{"compound": "bare Si(100), with buckled dimers (p(2×2))", "system": "surface Si atom (bonded to 3 Si, and to O of the adsorbate; 0.3 Å below the adsorbate-free surface's top heavy atom) beside reacted CF3COOH (split into C2F3O2 (on Si) and H (on Si)), coverage 0.85 per nm²", "method": "PBEsol ΔSCF on r2SCAN+rVV10 geometries", "remark": "other products may be lower", "core-level Si 2p3/2 binding energy (from the vacuum level of the adsorbate-free surface, calibrated to one measured line) [eV]": 105.18, "core-level Si 2p3/2 binding-energy shift (relative to the substrate's own line) [eV]": 0.84}
{"compound": "α-cristobalite SiO2(101) with 4.9 single silanols per nm²", "system": "Si atom (in ClH2Si; bonded to 2 H and Cl, and to O of the surface) of the adsorbed product of the step O-SiMe3* + SiH2Cl2 → O-SiH2Cl* + SiMe3Cl (earlier: SiMe3(NMe2) binds at O-H and loses NMe2 as HNMe2), coverage 0.61 per nm²", "method": "HSE06 ΔSCF on r2SCAN+rVV10 geometries", "remark": "its lab check passed, but had no case like this; the product may have lower forms", "core-level Si 2p3/2 binding energy (from the vacuum level of the adsorbate-free surface, calibrated to one measured line) [eV]": 108.34, "core-level Si 2p3/2 binding-energy shift (relative to the substrate's own line) [eV]": -0.35}